DFT results

compound; space group; theory; lowest zone-center optical phonon frequency (negative if imaginary) [cm⁻¹]
Mg3AlSn4 intermetallic; No. 47; PET-MAD-S 1.6 (machine-learned potential); 25.02
Ti4IrNi3; R-3m; PBEsol; -83.68
Hf2ZrS4Se2; P-3m1; SevenNet-0+D3(BJ) (machine-learned potential); 21.83
barium tantalum titanium oxide Ba2TaTiO6; No. 123; PBEsol; 98.58
ZrSiC2; No. 115; HSE06; 240.1
WTi3S4Se4; R3m; SevenNet-l3i5 (machine-learned potential); 64.39
ordered SnSe0.5Te0.5; No. 123; PBEsol; -54.58
CuPtNi2Al2 intermetallic; No. 38; EAM (force field); 105.0
Al5InAs4Sb2; No. 156; PET-OMAD-S (machine-learned potential); 30.04
Nb4W5 intermetallic; No. 164; PBEsol; 109.8
Zr4B3C; No. 221; PET-OMAD-S (machine-learned potential); 167.4
Hg4SnS5; R-3m; MACE-MPA-0 (machine-learned potential); -107.5
Cd2Zn3Ga3; R32; PBEsol; 37.61
Ir3NiCu2; P4mm; PET-OMat-S (machine-learned potential); 69.38
Ag12CuIn3; P4/mmm; PET-OMAD-S (machine-learned potential); 38.46
ordered In0.125Ga0.875Se0.625S0.375; No. 156; PET-MAD-S 1.6+D3(BJ) (machine-learned potential); 13.84